1. In-Ga-Zn oxide (amorphous, 1:2:1 metal atomic ratio), Zn atom (neighbours O at 1.98, 2.01, 2.10 and 2.38 Å; H at 1.78 Å; nearest metal Ga at 3.11 Å; 1.78 Å from the defect) at an O vacancy with one H 2.3 Å away (charge -1; as H on metal; the missing O was bonded to 1 In, 2 Ga and 1 Zn; the metals nearest to the vacant site are Ga at 1.6 Å, In at 1.7 Å, Ga at 2.5 Å, Zn at 2.6 Å and In at 3.7 Å): DFT-r2SCAN (remark: not checked against measurements; a learned potential made the glass; metals trap two of the electrons, and in HSE06 such forms are almost never as stable as charge +1; without the cell's charged background, about 0.2 eV higher per unit of positive charge; with the core hole its sign may differ) ΔE$_B$(Zn 1s, initial state) with respect to the pristine-film Zn average 0.41 eV, initial-state chemical shift of the Zn 1s XPS binding energy from the same atom's defect-free value 0.12 eV
2. bixbyite In$_2$O$_3$ (Ia$\bar{3}$, No. 206), Br$_{O}$ defect, charge state +2, total spin 1/2, approximate point group C1: r2SCAN on HSE06 geometries total bromine spin population 0.22 electrons, total indium spin population -0.01 electrons, total oxygen spin population 0.79 electrons
3. Q³ α-cristobalite SiO$_2$(101) surface (4.9 SiOH nm⁻²), band of the bend of OH bonded to Si (the higher in wavenumber of 2 such; one mode per cell) at the reacting site after the step O-H* + SiMe3(OMe) → O-SiMe2(OMe)* + CH4, 1.6 nm² supercell: DFT-PBEsol (remark: such values missed their lab check in r2SCAN+rVV10; the product may have lower forms) wave number (harmonic) 1077 cm-1
4. a-InGaO (In:Ga = 1:5), In atom (bonded to 5 O; to 6 O without the defect; 3.62 Å from the defect) at an O vacancy holding one H (charge -1; as H on metal; the missing O was bonded to 1 In and 2 Ga; nearest metals Ga at 1.3 Å, Ga at 2.0 Å, In at 2.2 Å, Ga at 3.5 Å and Ga at 3.6 Å): DFT-r2SCAN (remark: not checked against measurements; a learned potential made the glass; metals trap two of the electrons, and in HSE06 such forms are almost never as stable as charge +1; without the cell's charged background, about 0.2 eV higher per unit of positive charge; with the core hole its sign may differ) ΔE$_B$(In 1s, initial state) with respect to the pristine-film In average 0.14 eV, initial-state chemical shift of the In 1s XPS binding energy from the same atom's defect-free value -0.03 eV
5. clean β-Ga$_2$O$_3$(010) surface, surface Ga atom (bonded to 3 O, and to N of the adsorbate; 0.2 Å below the adsorbate-free surface's top heavy atom; one of 3 alike) beside intact adsorbed Hf(NMe2)4, surface coverage 0.73 nm⁻²: PBEsol ΔSCF on r2SCAN+rVV10 geometries (remark: its lab check passed, but had no case like this; the surface is metastable, as it has a lower form; partly dissociated, with a bond stretched by over 18%; its calibration, in a metal, may not carry over; a bond of the surface opens) Ga 2p3/2 core-level binding energy (CLBE, from the surface's pre-adsorption vacuum level, aligned to one measured peak) 1122.75 eV
6. Ti_Si defect near the polar-face SiO$_2$/4H-SiC interface, 4H-SiC(000$\bar{1}$)/SiO$_2$, C face, interface 2, 1.3 Å inside the SiC, site coordination 4 C: DFT-HSE06 (remark: one site in one model; includes a wider rearrangement of the stack; its depth differs with its charge) disproportionation energy U_eff for 2 D^q → D^(q+1) + D^(q−1), q = -1 -0.63 eV
7. In-Ga-Zn oxide (amorphous, 2:3:1 metal atomic ratio), Ga atom (bonded to 4 O at 1.82 to 1.89 Å) (the lower in coupling of 2 such), quenched, defect-free, sample ID 7: LAK on r2SCAN geometries (remark: such values missed their lab check; a learned potential made the glass) ⁷¹Ga NMR quadrupolar coupling parameter C_Q 15.4 MHz
8. a-GaZnO (Ga:Zn = 1:5), Zn atom (bonded to 4 O at 2.00 to 2.18 Å), quenched, defect-free, sample ID 7: LAK on r2SCAN geometries (remark: such values missed their lab check; a learned potential made the glass) ⁶⁷Zn quadrupolar coupling constant C_Q 27.9 MHz
9. HfAl$_2$O$_5$ in the amorphous state, reaction Hf-O + NH3 → Hf-NH2 + H-O of one molecule with one Hf-O bond, one typical site: 2 Å bond, attacked Hf with 7 O neighbors, leaving O with 1 Al and 2 Hf neighbors, angles to the bond 103° and 121°: transition-state theory on r2SCAN+rVV10 (remark: not checked against measurements; a learned potential made the glass; other bonds change too; the attacked bond doesn't fully break; no tunnelling or back reaction) log10 of the frequency factor in s⁻¹ at 25 °C, zero-point term included 15.2, log10 of the frequency factor in s⁻¹ at 400 °C, zero-point term included 13.9, log10 of the frequency factor in s⁻¹ at 900 °C, zero-point term included 13.5
10. an O vacancy with added F near the interface of Al2O3 on As-terminated In0.5Ga0.5As(001), 5.2 Å into the amorphous Al2O3 from interface 1, the upper As-terminated (001) face of In0.5Ga0.5As against Al2O3: DFT-r2SCAN (remark: one site in one model; shallow levels aren't counted) stable charge state across the In$_{0.5}$Ga$_{0.5}$As band gap 1 e
11. Ir(hfac)(CO)2 adsorbed on Ir(211) precovered with 7.7 NH per nm², 1.82 nm² cell, hfac: hexafluoroacetylacetonate: optB88-vdW//rev-vdW-DF2 (remark: the same calculation in rev-vdW-DF2 missed its lab check on clean surfaces; an adsorbed state may be short-lived; it may split as it lands) E$_{ad}$ (negative = bound) -1.76 eV
12. Ga+La co-substituted AlN in the zinc blende structure (cation site fractions: Ga 12.5%, La 12.5%), 0 GPa, Al$_{36}$Ga$_6$La$_6$N$_{48}$ quasirandom supercell, single configuration: HSE06 on r2SCAN+rVV10 geometries (remark: this method missed its lab check) calculated energy gap (counting any defect levels) 3.62 eV
13. EtCOOH adsorbed on Si(111), with one H on each top Si atom, molecular adsorption, coverage 0.87 nm⁻²: ωB97M-V//r2SCAN+rVV10 (remark: not checked against measurements) energy of adsorption, negative when adsorption is favorable -0.31 eV
14. the gas-phase dissociative electron attachment e⁻ + VCl3(NEt2) → VCl2(NEt2)⁻ + Cl: B2GP-PLYP-D3(BJ)//ωB97X-D3(BJ) (remark: not checked against measurements; spin-contaminated) thermochemical threshold E$_{th}$(0 K) 1.09 eV
15. Hf$_{0.5}$Zr$_{0.5}$O$_2$ in the polar orthorhombic Pca2_1 phase, (011)-oriented film at +1% biaxial strain, single Hf$_{16}$Zr$_{16}$O$_{64}$ special quasirandom structure, lowest unconstrained polarization-switching path found for 32 formula units: HSE06 on r2SCAN+rVV10 geometries (remark: not checked against measurements; the saddle is unconfirmed) polarization reversal barrier 30.9 meV per formula unit
16. hydroxylated h-La$_2$O$_3$(0001) with 10.0 OH nm⁻², Al atom (in CH3AlCl; bonded to C and Cl, and to 2 O of the surface) of the adsorbed product of the step O-H* + AlMe2Cl → O-AlMeCl* + CH4, surface coverage 0.83 nm⁻²: r2SCAN ΔSCF on r2SCAN+rVV10 geometries (remark: its lab check passed, but had no case like this; one of several forms of this termination; the surface is metastable, as it has a lower form; its calibration, in a metal, may not carry over; the product may have lower forms; a little less sure, as it converged slowly) Al 2p3/2 core-level binding energy (CLBE, from the surface's pre-adsorption vacuum level, aligned to one measured peak) 77.19 eV
17. the reaction CNH2* → CNH* + H* on Al/Ru-terminated RuAl(110): optB88-vdW//rev-vdW-DF2 (remark: the same calculation in rev-vdW-DF2 missed its lab check) reaction barrier measured from the adsorbed reactant 1.37 eV
18. reaction [Ru(C$_2$H$_3$O$_2$)(H$_2$O)$_5$]⁺(aq) ⇌ [Ru(C$_2$H$_3$O$_2$)(OH)(H$_2$O)$_4$](aq) + H⁺(aq), ligand, in any protonation state: acetate: r2SCAN-D4/SMD//B3LYP-D4 with no outer waters and a literature proton hydration energy (remark: the same calculation in ωB97M-V/SMD missed its lab check; the method's mean absolute error on like measurements is 4.0 log units) pKa (25 °C) 10.8
19. wurtzite AlN (P63mc), Ga on Al's site next to Ti on Al's site, charge 0, spin 1/2, about C1 symmetry, nucleus: Ti with 4 N at 1.96 to 2.05 Å, part of the defect and with the most spin: DD-PBE0 on HSE06 geometries (remark: transition-metal guests' couplings missed their lab check; much of the isotropic part may be the PAW potential's error; the orbital term is left out, and may be large) A$_{iso}$(⁴⁷Ti) 35.8 MHz
20. heavily selenium-doped GaSb (F-43m, 1.1×10²¹ dopant atoms/cm³ on 6.25% of the antimony sites), ordered neutral dopants, r2SCAN+rVV10 lattice parameters of the pristine host, spin-orbit coupling neglected: LAK on r2SCAN geometries (remark: the same calculation in HSE06 missed its lab check) Burstein–Moss shift ΔE$_{BM}$ (undoped host, rigid bands, same electron concentration) 0.619 eV, optical effective mass of the undoped host in the rigid-band approximation at the same electron concentration 0.212 m0, unscreened free-carrier plasma energy from rigid filling of the undoped host's conduction bands to the same electron concentration 2.68 eV
21. polar orthorhombic ZrO$_2$ (space group Pca2_1) with 3.12% of the cations replaced by V and 1.56% of the anions replaced by N, zero pressure, single Zr$_{31}$VO$_{63}$N SQS realization, uniform (no nucleation or domain walls) switching via Pbcm with through-plane O displacement past the cations: r2SCAN+rVV10 mean anion displacement relative to the cations 0.720 Å, effective charge of an anion over its travel -2.03 e
22. the aqueous cleavage of the Si-Ge bond of Si(GeH3)(SiH3)(OH)-GeH3 (a cluster model of SiGe) by F⁻, 3 further explicit waters, etchant at 1 mol/L, associative path: PBE0-D3(BJ)/SMD//B3LYP-D4 (remark: this method missed its lab check) ΔG of the reactant complex vs. separated reactants (25 °C) 18.1 kJ/mol, Gibbs free energy at 25 °C of adduct intermediate Int1 referenced to the infinitely separated reactants 35.5 kJ/mol, Gibbs energy of the 2nd intermediate with respect to the infinitely separated reactants at 25 °C (bond ruptured, new group attached to the centre) 41.2 kJ/mol, TS3 free energy referenced to the free reactants (H transfer, 25 °C) 45.4 kJ/mol, Gibbs free energy of the product complex relative to the separated reactants at 25 °C -23.5 kJ/mol
23. the reaction MoO2Br2* + Si* → MoO2Br* + SiBr* on Si-terminated Mo3Si(110) precovered with 11.8 O per nm², 1.35 nm² cell: r2SCAN+rVV10//rev-vdW-DF2 (remark: the same calculation in rev-vdW-DF2 missed its lab check on clean surfaces' barriers; the surface itself rearranges; the layer rearranges into a higher form than its reference, and a lower one may exist; the layer has a lower arrangement that the search missed; the barrier may be too low, as DFT didn't follow the whole path; DFT didn't follow the whole path) E$_a$ relative to separately adsorbed reactants 2.33 eV
24. a-GaZnO (Ga:Zn = 1:1), Ga atom (bonded to 5 O; 3.33 Å from the defect) at an O vacancy with one H 2.5 Å away (charge -1; as H on metal; the missing O was bonded to 1 Ga and 2 Zn; the metals nearest to the vacant site are Ga at 1.6 Å, Zn at 1.7 Å, Zn at 2.2 Å, Ga at 2.9 Å and Ga at 3.3 Å): DFT-r2SCAN (remark: such values missed their lab check; a learned potential made the glass; metals trap two of the electrons) ⁷¹Ga NMR quadrupolar coupling parameter C_Q -13.9 MHz, quadrupole asymmetry parameter η 0.78